Relaxed structures from a DFT study of a regular O atom near the interface of SiO2 on Si0.5Ge0.5(001) strained to Si

They can include metastable forms and reference structures, such as a clean host or a free molecule. Learned potentials proposed many of the starting structures, and made any amorphous part.

A reaction's end (Ge44H7O69Si89, charge +1), relaxed in r2SCAN:
209
Lattice="10.8886 0 0 0 10.8886 0 0.5626 0.159 30.5215" pbc="T T T"
O 2.882 8.136 0.114
O 8.373 2.662 0.225
Si 9.267 8.785 0.533
Si 4.389 4.138 0.609
Si 1.737 7.033 0.56
Si 3.932 9.315 0.599
Si 1.28 1.21 0.679
Si 7.254 1.574 0.739
Si 7.431 7.285 0.725
Si 9.44 3.777 0.82
H 9.103 10.11 1.477
Si 2.821 5.377 1.863
Ge 5.611 8.247 1.941
Ge 5.693 2.801 2.04
Si 8.292 5.471 1.984
Ge 0.201 8.147 1.966
Si 2.797 10.872 1.97
Ge 0.112 2.645 2.151
Si 8.138 0.137 2.336
Ge 4.194 1.381 3.345
Ge 4.198 6.768 3.306
Si 1.531 4.089 3.39
Ge 9.684 6.779 3.417
Si 1.478 9.57 3.414
Si 6.995 4.159 3.472
Si 6.849 9.519 3.528
Ge 9.662 1.356 3.64
Si 2.861 8.185 4.735
Si 2.879 2.767 4.787
Ge 0.163 5.401 4.847
Ge 5.543 5.441 4.837
Si 8.313 8.187 4.814
Ge 5.505 0.026 4.882
Si 8.299 2.816 4.9
Ge 0.148 10.806 4.948
Ge 1.553 1.388 6.236
Si 4.185 4.084 6.24
Ge 1.56 6.823 6.212
Ge 6.967 6.822 6.233
Si 4.14 9.511 6.226
Ge 6.954 1.401 6.259
Si 9.665 4.096 6.287
Si 9.608 9.488 6.288
Si 2.861 5.426 7.642
Si 8.297 5.426 7.644
Ge 5.569 8.217 7.638
Si 2.838 10.86 7.641
Ge 0.157 2.747 7.675
Ge 5.575 2.781 7.669
Ge 0.148 8.172 7.652
Si 8.283 10.872 7.654
Ge 4.177 1.363 9.029
Ge 9.629 1.354 9.075
Si 1.544 4.089 9.061
Si 6.979 4.102 9.071
Ge 4.197 6.81 9.064
Ge 9.647 6.78 9.051
Si 1.507 9.535 9.057
Si 6.941 9.555 9.06
Si 8.294 8.182 10.406
Si 2.882 2.753 10.456
Si 8.301 2.761 10.481
Ge 5.598 5.425 10.482
Ge 11.031 5.388 10.465
Si 2.852 8.213 10.458
Ge 11.02 10.849 10.487
Ge 5.549 10.898 10.459
Si 9.592 9.489 11.829
Ge 1.558 1.365 11.863
Ge 6.912 1.41 11.885
Si 4.218 4.077 11.877
Si 9.66 4.071 11.893
Ge 1.539 6.786 11.854
Ge 7.003 6.822 11.877
Si 4.167 9.575 11.865
Ge 10.956 8.121 13.217
Ge 5.584 8.252 13.21
Si 8.215 10.812 13.184
Ge 11.065 2.733 13.275
Si 2.908 5.42 13.263
Si 8.339 5.421 13.294
Si 2.863 10.894 13.329
Ge 5.56 2.8 13.383
Ge 9.6 1.252 14.512
Ge 4.269 6.854 14.632
Si 1.457 9.447 14.56
Si 1.591 4.081 14.661
Si 6.913 9.545 14.683
Ge 4.172 1.397 14.831
Si 7.02 4.153 14.752
Ge 9.642 6.782 14.769
Si 10.936 10.725 15.867
Si 8.374 2.663 15.977
Si 2.803 8.172 15.97
Ge 11.128 5.387 16.101
Ge 5.819 5.716 16.127
Si 8.27 8.242 16.087
Si 3.025 3 16.223
Ge 5.614 10.889 16.189
O 1.087 0.898 16.558
Si 10.083 3.607 17.257
Si 7.316 1.167 17.432
Si 4.237 4.604 17.363
Si 1.833 6.583 17.398
Si 3.975 9.601 17.369
Si 9.445 9.757 17.381
Si 0.811 1.999 17.718
O 2.304 2.655 17.712
Ge 6.953 7.185 17.779
O 3.072 5.637 17.91
O 8.414 10.931 17.919
H 3.057 10.553 18.055
O 5.021 3.972 18.641
H 9.658 3.998 18.612
O 6.813 2.007 18.737
O 1.122 7.214 18.717
O 10.004 8.963 18.706
Si 5.346 8.553 18.894
O 11.235 1.182 19.035
Si 6.331 3.407 19.394
O 7.556 4.479 19.418
O 9.61 6.413 19.468
Si 10.65 7.669 19.453
Si 8.028 6.028 19.654
O 5.946 9.85 19.727
O 4.778 7.52 20.045
Si 10.945 1.226 20.622
O 5.865 3.12 20.898
O 11.063 8.131 20.947
O 9.353 1.168 20.978
O 0.688 2.605 21.15
O 7.76 6.33 21.242
Si 5.655 10.411 21.226
O 4.666 0.795 21.287
O 0.725 10.774 21.257
O 3.274 2.976 21.522
Si 4.731 2.347 21.745
Si 4.583 7.67 21.652
O 7.058 10.891 21.843
O 1.599 4.971 21.904
Si 10.956 9.435 21.898
O 3.058 7.269 22.004
Si 8.614 0.25 22.104
Si 1.79 3.349 22.057
O 4.949 9.201 22.055
O 9.375 9.71 22.149
O 5.541 6.676 22.486
Si 7.037 6.109 22.68
Si 2.351 6.069 22.823
O 7.014 4.551 23.144
O 5.23 2.523 23.28
O 0.806 9.157 23.3
O 8.759 0.976 23.536
O 1.515 2.824 23.56
O 3.497 5.231 23.607
O 7.735 6.962 23.872
O 1.382 6.686 23.956
Si 6.23 3.497 24.104
H 1.985 3.224 24.297
Si 0.695 8.052 24.467
O 10.054 7.719 24.78
Si 8.116 1.206 24.987
O 7.232 2.561 24.962
Si 3.944 5.109 25.142
O 5.367 4.359 25.174
Si 8.609 7.203 25.206
O 7.22 10.795 25.414
O 2.772 4.196 25.81
O 4.061 6.563 25.827
O 1.377 8.614 25.809
O 9.348 1.423 26.016
O 8.733 5.794 26.021
O 7.989 8.351 26.182
O 5.471 8.821 26.191
H 2.881 10.59 26.325
Si 6.916 9.543 26.402
O 0.8 2.646 26.668
Si 4.583 7.654 26.9
Si 2.202 9.437 26.922
Si 10.187 2.214 27.131
Si 2.078 3.532 27.103
O 9.405 3.595 27.494
Si 9.005 5.172 27.486
O 3.301 8.402 27.556
O 3.178 2.584 27.814
O 5.329 4.153 27.922
O 6.95 10.158 27.915
O 5.46 6.836 28.006
O 1.672 4.73 28.104
O 1.193 9.986 28.078
O 10.229 6.022 28.173
O 5.464 1.47 28.284
O 10.361 1.158 28.368
O 7.651 5.338 28.357
Si 4.61 2.821 28.515
Si 6.061 5.448 28.586
Si 6.204 0.212 28.99
Si 0.619 5.512 29.035
Si 11.049 10.747 29.048
O 9.946 9.645 29.584
O 1.429 6.714 29.765
H 7.681 7.268 29.814
O 5.116 10.208 29.8
O 7.306 0.833 30.006
H 2.387 2.218 30.141
O 4.409 3.135 30.099
O 10.925 4.475 30.121
O 5.771 5.383 30.195
O 0.854 0.291 30.445

A reaction's end (Ge44H7O69Si89, charge +1), relaxed in r2SCAN:
209
Lattice="10.8886 0 0 0 10.8886 0 0.5626 0.159 30.5215" pbc="T T T"
O 2.861 8.202 0.113
O 8.359 2.716 0.233
Si 7.485 1.397 0.575
Si 4.33 4.235 0.603
Si 1.676 7.135 0.553
Si 3.947 9.344 0.619
Si 1.327 1.269 0.7
Si 7.497 7.376 0.735
Si 9.16 9.104 0.733
Si 9.464 3.817 0.83
H 6.15 2.013 1.152
Si 2.744 5.45 1.855
Ge 5.614 8.234 1.931
Si 8.328 5.533 1.968
Ge 0.144 8.254 1.962
Si 2.804 10.893 1.995
Si 8.317 10.809 2.138
Ge 0.1 2.645 2.169
Ge 5.48 3.043 2.308
Ge 4.197 6.776 3.297
Ge 4.142 1.365 3.444
Si 1.513 4.106 3.394
Ge 9.716 6.815 3.428
Si 1.494 9.567 3.434
Si 7.104 4.22 3.514
Si 6.853 9.568 3.474
Ge 9.632 1.286 3.569
Si 2.874 8.184 4.747
Si 2.837 2.794 4.832
Ge 5.544 5.455 4.839
Si 8.299 8.216 4.787
Si 8.334 2.762 4.887
Ge 0.162 5.416 4.86
Ge 0.145 10.814 4.937
Ge 5.538 10.905 4.9
Ge 1.566 6.831 6.223
Ge 6.973 6.85 6.228
Si 4.146 9.515 6.232
Ge 1.518 1.392 6.258
Ge 6.958 1.409 6.273
Si 4.189 4.095 6.251
Si 9.668 4.084 6.277
Si 9.604 9.495 6.278
Si 8.293 5.424 7.627
Ge 5.569 8.223 7.649
Si 2.832 10.864 7.64
Ge 0.144 2.756 7.698
Ge 5.574 2.785 7.676
Si 2.866 5.439 7.654
Ge 0.142 8.18 7.65
Si 8.289 10.875 7.658
Ge 4.174 1.364 9.03
Ge 9.646 6.776 9.042
Ge 9.623 1.355 9.089
Si 1.548 4.094 9.068
Si 6.979 4.111 9.07
Ge 4.2 6.818 9.076
Si 1.503 9.539 9.058
Si 6.947 9.558 9.065
Si 8.297 8.178 10.406
Si 2.883 2.754 10.46
Si 8.295 2.766 10.485
Ge 5.599 5.428 10.488
Ge 11.03 5.392 10.465
Si 2.848 8.219 10.462
Ge 5.549 10.9 10.46
Ge 11.021 10.851 10.493
Si 9.592 9.487 11.83
Ge 1.558 1.366 11.868
Ge 6.908 1.413 11.887
Si 4.219 4.077 11.881
Si 9.66 4.073 11.894
Ge 1.536 6.789 11.856
Ge 7.006 6.824 11.881
Si 4.167 9.578 11.867
Ge 10.955 8.121 13.221
Ge 5.583 8.252 13.21
Si 8.214 10.812 13.182
Ge 11.063 2.733 13.276
Si 2.906 5.42 13.263
Si 8.34 5.422 13.297
Si 2.863 10.895 13.332
Ge 5.558 2.8 13.388
Ge 9.599 1.251 14.512
Ge 4.269 6.853 14.632
Si 1.459 9.445 14.562
Si 1.589 4.081 14.661
Si 6.913 9.545 14.681
Ge 4.172 1.396 14.835
Si 7.021 4.152 14.754
Ge 9.642 6.78 14.772
Si 10.936 10.723 15.866
Si 8.373 2.661 15.979
Si 2.805 8.171 15.973
Ge 11.127 5.384 16.105
Ge 5.817 5.713 16.127
Si 8.27 8.242 16.085
Si 3.024 2.998 16.222
Ge 5.614 10.885 16.19
O 1.089 0.898 16.553
Si 10.084 3.602 17.259
Si 7.315 1.163 17.431
Si 4.236 4.6 17.364
Si 1.834 6.581 17.398
Si 3.977 9.598 17.374
Si 9.445 9.754 17.381
Si 0.813 1.995 17.717
O 2.305 2.653 17.712
Ge 6.951 7.183 17.773
O 3.072 5.634 17.911
O 8.415 10.927 17.919
H 3.059 10.551 18.059
O 5.017 3.965 18.642
H 9.66 3.989 18.616
O 6.807 1.998 18.737
O 1.123 7.213 18.717
O 10.002 8.958 18.704
Si 5.349 8.548 18.899
O 0.351 1.172 19.031
Si 6.327 3.398 19.392
O 7.553 4.469 19.408
Si 10.647 7.661 19.448
O 9.609 6.403 19.453
Si 8.027 6.018 19.639
O 5.955 9.84 19.737
O 4.779 7.512 20.046
Si 10.947 1.211 20.618
O 5.864 3.111 20.897
O 11.053 8.116 20.945
O 9.354 1.15 20.968
O 0.688 2.587 21.153
O 7.758 6.323 21.224
Si 5.662 10.397 21.237
O 4.674 0.781 21.298
O 0.726 10.757 21.251
O 3.275 2.955 21.526
Si 4.587 7.655 21.654
Si 4.736 2.336 21.75
O 1.605 4.952 21.898
Si 10.956 9.421 21.896
O 7.063 10.881 21.858
O 3.063 7.25 22.007
Si 8.621 0.244 22.107
Si 1.792 3.33 22.059
O 4.956 9.185 22.062
O 9.378 9.703 22.159
O 5.544 6.657 22.484
Si 7.044 6.094 22.665
Si 2.354 6.047 22.821
O 7.026 4.536 23.129
O 5.234 2.52 23.285
O 0.811 9.137 23.294
O 8.781 0.987 23.529
O 1.512 2.81 23.563
O 3.494 5.206 23.611
O 7.754 6.946 23.847
O 1.379 6.662 23.947
Si 6.242 3.495 24.1
H 1.996 3.192 24.301
Si 0.701 8.033 24.461
O 10.063 7.702 24.787
Si 8.13 1.207 24.979
O 7.243 2.56 24.959
Si 3.948 5.09 25.144
O 5.388 4.371 25.168
Si 8.612 7.188 25.191
O 7.226 10.791 25.377
O 2.804 4.149 25.822
O 4.022 6.543 25.835
O 1.399 8.592 25.793
O 9.353 1.424 26.022
O 8.719 5.786 26.019
O 7.977 8.342 26.145
O 5.452 8.793 26.088
Si 6.889 9.523 26.331
H 2.836 10.617 26.324
O 0.804 2.663 26.686
Si 4.571 7.661 26.863
Si 2.184 9.443 26.913
Si 10.188 2.225 27.138
Si 2.08 3.548 27.129
O 9.394 3.6 27.499
Si 8.993 5.177 27.489
O 3.318 8.439 27.541
O 6.869 10.111 27.85
O 3.16 2.622 27.905
O 5.309 4.183 27.932
O 5.469 6.866 27.973
O 1.666 4.782 28.082
O 1.141 9.959 28.051
O 10.211 6.033 28.174
O 5.458 1.482 28.259
O 10.369 1.185 28.383
O 7.641 5.346 28.364
Si 4.627 2.839 28.538
Si 6.052 5.484 28.579
Si 6.208 0.209 28.927
Si 0.614 5.551 29.029
Si 11.067 10.769 29.058
O 1.418 6.761 29.75
O 9.956 9.757 29.688
O 7.43 0.828 29.807
H 7.761 7.305 29.826
O 5.163 10.272 29.849
O 4.538 3.122 30.143
O 10.949 4.498 30.121
O 5.744 5.445 30.19
H 2.477 2.352 30.254
O 0.996 0.355 30.37

A reaction's end (Ge44H7O69Si89, charge +1), relaxed in r2SCAN:
209
Lattice="10.8886 0 0 0 10.8886 0 0.5626 0.159 30.5215" pbc="T T T"
O 2.855 8.121 0.13
O 8.374 2.644 0.268
Si 4.455 4.073 0.641
Si 1.683 7.046 0.588
Si 3.92 9.279 0.622
Si 1.371 1.276 0.738
Si 7.525 7.339 0.73
Si 9.189 9.081 0.722
Si 9.465 3.777 0.833
Si 7.31 1.59 0.93
Si 2.79 5.319 1.831
Ge 5.627 8.196 1.917
Si 8.331 5.496 1.987
Ge 0.165 8.213 1.982
Si 2.826 10.859 2.01
Si 8.278 10.746 2.109
Ge 0.093 2.615 2.186
Ge 5.738 2.829 2.191
Ge 4.195 6.725 3.273
Ge 4.21 1.36 3.402
Si 1.526 4.06 3.404
Ge 9.717 6.788 3.438
Si 1.498 9.548 3.442
Si 7.061 4.215 3.536
Si 6.855 9.519 3.489
Ge 9.587 1.258 3.551
Si 2.879 8.151 4.734
Si 2.877 2.753 4.809
Si 8.302 8.18 4.803
Si 8.324 2.761 4.883
Ge 0.176 5.389 4.858
Ge 5.546 5.456 4.857
Ge 0.131 10.805 4.924
Ge 5.54 10.878 4.894
Ge 1.533 1.374 6.235
Si 4.194 4.075 6.246
Ge 1.574 6.808 6.221
Ge 6.971 6.832 6.248
Si 4.153 9.485 6.224
Ge 6.964 1.388 6.266
Si 9.677 4.059 6.275
Si 9.608 9.477 6.277
Si 8.3 5.4 7.627
Ge 0.15 8.162 7.645
Si 2.833 10.837 7.625
Ge 0.163 2.737 7.688
Ge 5.581 2.766 7.67
Si 2.872 5.415 7.652
Ge 5.575 8.213 7.658
Si 8.294 10.859 7.656
Ge 4.173 1.346 9.018
Ge 9.649 6.76 9.037
Ge 9.635 1.342 9.08
Si 1.552 4.079 9.068
Si 6.984 4.09 9.069
Ge 4.205 6.8 9.073
Si 1.508 9.521 9.055
Si 6.95 9.55 9.068
Si 8.301 8.165 10.401
Si 2.889 2.737 10.454
Si 8.305 2.751 10.482
Ge 5.606 5.413 10.484
Ge 11.034 5.38 10.463
Si 2.854 8.203 10.46
Ge 11.027 10.837 10.488
Ge 5.549 10.892 10.458
Si 9.596 9.476 11.825
Ge 1.563 1.354 11.864
Ge 6.911 1.404 11.884
Si 4.223 4.064 11.875
Si 9.664 4.063 11.892
Ge 1.54 6.778 11.855
Ge 7.01 6.813 11.877
Si 4.17 9.567 11.864
Ge 10.958 8.114 13.218
Ge 5.588 8.243 13.207
Si 8.217 10.802 13.177
Ge 11.071 2.724 13.273
Si 2.911 5.409 13.26
Si 8.344 5.414 13.294
Si 2.867 10.885 13.33
Ge 5.562 2.793 13.385
Ge 9.603 1.243 14.505
Ge 4.273 6.844 14.628
Si 1.46 9.44 14.56
Si 1.595 4.073 14.66
Si 6.916 9.539 14.679
Ge 4.175 1.391 14.832
Si 7.023 4.147 14.75
Ge 9.644 6.776 14.769
Si 10.937 10.719 15.865
Si 8.378 2.655 15.968
Si 2.807 8.163 15.966
Ge 11.131 5.382 16.098
Ge 5.822 5.709 16.127
Si 8.27 8.237 16.086
Si 3.029 2.993 16.225
Ge 5.619 10.884 16.188
O 1.084 0.894 16.56
Si 10.081 3.605 17.25
Si 7.321 1.165 17.428
Si 4.24 4.597 17.366
Si 1.838 6.576 17.395
Si 3.974 9.599 17.363
Si 9.445 9.752 17.378
Si 0.809 2 17.714
O 2.303 2.651 17.713
Ge 6.948 7.186 17.778
O 3.075 5.631 17.912
O 8.417 10.926 17.921
H 3.055 10.551 18.047
O 5.024 3.971 18.649
H 9.648 3.992 18.605
O 6.824 2.011 18.732
O 1.125 7.209 18.714
O 10.006 8.96 18.704
Si 5.337 8.552 18.893
O 11.229 1.191 19.036
Si 6.337 3.406 19.395
O 7.556 4.484 19.437
Si 10.652 7.663 19.445
O 9.612 6.407 19.461
Si 8.027 6.036 19.651
O 5.933 9.848 19.736
O 4.76 7.521 20.043
Si 10.94 1.222 20.621
O 5.875 3.103 20.899
O 11.062 8.121 20.942
O 9.348 1.161 20.983
O 0.683 2.592 21.17
O 7.764 6.362 21.239
Si 5.649 10.399 21.237
O 0.723 10.766 21.243
O 4.667 0.787 21.321
O 3.28 2.971 21.515
Si 4.571 7.661 21.649
Si 4.737 2.346 21.75
O 1.604 4.956 21.9
Si 10.957 9.428 21.884
O 7.056 10.872 21.852
O 3.046 7.263 22.012
Si 8.612 0.239 22.105
Si 1.798 3.337 22.058
O 4.946 9.187 22.065
O 9.377 9.703 22.15
O 5.527 6.656 22.474
Si 7.036 6.126 22.67
Si 2.336 6.061 22.823
O 7.043 4.563 23.125
O 5.228 2.555 23.287
O 0.814 9.153 23.285
O 8.75 0.964 23.54
O 1.543 2.818 23.568
O 3.478 5.238 23.631
O 1.339 6.666 23.936
O 7.7 6.99 23.878
Si 6.246 3.526 24.091
H 2.054 3.194 24.29
Si 0.678 8.046 24.445
O 10.029 7.749 24.758
Si 8.122 1.23 24.988
O 7.237 2.583 24.955
O 5.406 4.416 25.158
Si 3.97 5.143 25.151
Si 8.593 7.228 25.2
O 7.222 10.831 25.46
O 4.085 6.612 25.815
O 1.377 8.584 25.784
O 2.848 4.196 25.86
O 9.359 1.457 26.004
O 8.721 5.825 26.018
O 7.987 8.375 26.195
O 5.473 8.885 26.3
H 2.84 10.591 26.306
Si 6.939 9.576 26.44
O 0.787 2.718 26.642
Si 4.557 7.687 26.929
Si 2.154 9.44 26.904
Si 10.184 2.262 27.121
Si 2.035 3.618 27.12
O 9.382 3.63 27.482
Si 8.961 5.199 27.487
O 3.26 8.424 27.561
O 5.244 4.165 27.893
O 3.051 2.682 27.979
O 1.589 4.863 28.031
O 5.401 6.846 28.042
O 1.101 9.984 28.01
O 7.015 10.223 27.972
O 5.297 1.392 28.081
O 10.133 6.066 28.229
O 7.579 5.319 28.314
O 10.363 1.224 28.363
Si 4.572 2.807 28.458
Si 6.004 5.447 28.581
Si 6.039 0.2 28.894
Si 0.552 5.56 29.048
Si 11.08 10.821 29.045
O 9.976 9.822 29.704
O 1.365 6.74 29.796
H 7.777 7.252 29.825
O 5.062 10.173 29.767
O 6.835 1.247 30.047
O 4.779 2.925 30.09
O 10.921 4.443 30.09
H 6.1 1.939 30.155
O 5.739 5.346 30.186
O 1.093 0.43 30.283
H 2.596 2.429 30.408

A reaction's end (Ge44H7O69Si89, charge +1), relaxed in HSE06:
209
Lattice="10.8886 0 0 0 10.8886 0 0.5626 0.159 30.5215" pbc="T T T"
O 2.887 8.131 0.134
O 8.37 2.662 0.249
Si 4.397 4.147 0.612
Si 1.743 7.029 0.573
Si 9.272 8.806 0.56
Si 3.934 9.309 0.616
Si 1.291 1.197 0.685
Si 7.252 1.573 0.75
Si 9.439 3.775 0.838
Si 7.442 7.286 0.752
H 9.155 10.146 1.496
Si 2.83 5.379 1.875
Ge 5.689 2.8 2.047
Si 8.296 5.469 2.004
Ge 0.206 8.143 1.98
Ge 5.613 8.24 1.953
Si 2.795 10.858 1.986
Ge 0.119 2.635 2.155
Si 8.141 0.129 2.339
Ge 4.202 6.766 3.32
Ge 4.194 1.375 3.35
Si 1.539 4.082 3.392
Ge 9.69 6.775 3.43
Si 1.482 9.561 3.43
Si 6.994 4.156 3.481
Si 6.856 9.51 3.535
Ge 9.663 1.355 3.649
Si 2.865 8.18 4.745
Si 2.882 2.762 4.791
Ge 5.544 5.437 4.846
Si 8.317 8.182 4.821
Si 8.299 2.814 4.905
Ge 0.171 5.392 4.851
Ge 5.509 10.909 4.884
Ge 0.146 10.8 4.954
Ge 1.554 1.384 6.239
Si 4.184 4.08 6.244
Ge 1.564 6.816 6.218
Ge 6.969 6.818 6.239
Si 4.141 9.509 6.229
Ge 6.955 1.396 6.262
Si 9.665 4.093 6.289
Si 9.606 9.485 6.294
Si 2.863 5.42 7.646
Si 8.3 5.421 7.646
Ge 5.569 8.215 7.641
Si 2.84 10.855 7.642
Ge 0.155 2.743 7.676
Ge 5.576 2.777 7.668
Ge 0.149 8.168 7.652
Si 8.282 10.867 7.656
Ge 4.177 1.361 9.028
Ge 9.628 1.351 9.075
Si 1.544 4.085 9.061
Si 6.981 4.098 9.069
Ge 4.197 6.808 9.065
Ge 9.647 6.777 9.052
Si 1.508 9.531 9.054
Si 6.941 9.552 9.061
Si 8.293 8.18 10.403
Si 2.882 2.75 10.452
Si 8.298 2.759 10.478
Ge 5.599 5.422 10.477
Ge 11.032 5.386 10.463
Si 2.849 8.212 10.456
Ge 11.021 10.845 10.482
Ge 5.551 10.896 10.458
Si 9.59 9.487 11.823
Ge 1.559 1.36 11.857
Ge 6.911 1.409 11.885
Si 4.217 4.074 11.87
Si 9.657 4.07 11.885
Ge 1.538 6.785 11.853
Ge 7.002 6.821 11.873
Si 4.162 9.575 11.858
Ge 10.953 8.122 13.213
Ge 5.578 8.25 13.199
Si 8.216 10.806 13.178
Ge 11.063 2.73 13.261
Si 2.91 5.416 13.255
Si 8.337 5.419 13.284
Si 2.862 10.89 13.323
Ge 5.554 2.799 13.378
Ge 9.603 1.251 14.502
Si 1.589 4.077 14.644
Ge 4.266 6.853 14.625
Si 1.458 9.448 14.557
Si 7.016 4.154 14.74
Si 6.908 9.542 14.67
Ge 4.167 1.394 14.826
Ge 9.634 6.782 14.759
Si 10.933 10.723 15.86
Si 8.37 2.662 15.955
Si 2.802 8.17 15.964
Ge 11.127 5.385 16.076
Ge 5.818 5.718 16.117
Si 8.253 8.237 16.075
Si 3.013 2.997 16.21
Ge 5.612 10.884 16.178
O 1.077 0.878 16.579
Si 10.077 3.609 17.228
Si 4.229 4.6 17.345
Si 7.315 1.169 17.412
Si 1.829 6.577 17.382
Si 3.977 9.596 17.363
Si 9.431 9.751 17.355
Si 0.8 2.004 17.711
O 2.289 2.658 17.693
Ge 6.946 7.181 17.777
O 3.067 5.634 17.889
O 8.413 10.932 17.891
H 3.06 10.55 18.044
O 5.022 3.97 18.616
H 9.642 4.016 18.574
O 6.814 2.016 18.709
O 1.107 7.204 18.694
O 9.995 8.949 18.668
Si 5.34 8.553 18.895
O 11.219 1.224 19.045
Si 6.325 3.406 19.375
O 7.549 4.477 19.412
Si 10.642 7.669 19.431
O 9.602 6.416 19.466
Si 8.025 6.022 19.654
O 5.935 9.85 19.726
O 4.776 7.526 20.049
Si 10.937 1.248 20.63
O 5.848 3.111 20.872
O 11.063 8.152 20.913
O 9.349 1.187 20.995
O 0.68 2.618 21.172
O 7.762 6.315 21.241
Si 5.652 10.411 21.223
O 0.718 10.789 21.244
O 4.661 0.791 21.285
O 3.266 2.969 21.527
Si 4.725 2.343 21.734
Si 4.59 7.674 21.654
O 7.056 10.891 21.83
O 1.607 4.973 21.917
Si 10.95 9.447 21.871
O 3.069 7.267 22.008
Si 8.609 0.251 22.102
Si 1.79 3.353 22.07
O 4.95 9.205 22.056
O 9.371 9.715 22.121
O 5.557 6.693 22.488
Si 7.045 6.111 22.682
Si 2.354 6.077 22.829
O 7.001 4.556 23.149
O 5.233 2.522 23.262
O 0.795 9.163 23.273
O 8.749 0.948 23.545
O 1.521 2.831 23.571
O 3.493 5.245 23.623
O 1.376 6.704 23.945
O 7.759 6.952 23.87
Si 6.222 3.492 24.097
H 1.98 3.239 24.309
Si 0.695 8.073 24.451
O 10.06 7.745 24.79
O 7.227 2.555 24.945
Si 8.11 1.205 24.99
O 5.35 4.333 25.172
Si 3.942 5.105 25.152
Si 8.62 7.214 25.207
O 7.215 10.804 25.44
O 2.761 4.207 25.821
O 4.081 6.553 25.839
O 1.394 8.648 25.774
O 9.345 1.441 26.009
O 8.757 5.813 26.03
O 7.984 8.359 26.173
O 5.47 8.82 26.212
Si 6.912 9.546 26.416
H 2.894 10.606 26.354
O 0.803 2.645 26.68
Si 4.582 7.65 26.911
Si 2.202 9.443 26.917
Si 10.186 2.218 27.13
Si 2.077 3.534 27.113
O 9.412 3.603 27.493
Si 9.015 5.18 27.49
O 3.288 8.393 27.545
O 3.186 2.597 27.819
O 5.351 4.148 27.932
O 6.94 10.158 27.93
O 5.451 6.832 28.023
O 1.664 4.719 28.121
O 1.173 9.971 28.064
O 10.235 6.02 28.19
O 5.457 1.47 28.309
O 7.657 5.354 28.349
O 10.357 1.15 28.356
Si 4.615 2.829 28.524
Si 6.069 5.45 28.593
Si 6.201 0.213 29.007
Si 11.049 10.745 29.04
Si 0.62 5.506 29.052
O 9.951 9.654 29.609
O 1.439 6.698 29.784
H 7.716 7.256 29.839
O 5.12 10.211 29.825
O 7.302 0.836 30.018
O 4.404 3.156 30.101
O 10.917 4.482 30.141
H 2.435 2.207 30.171
O 5.79 5.381 30.201
O 0.874 0.298 30.421
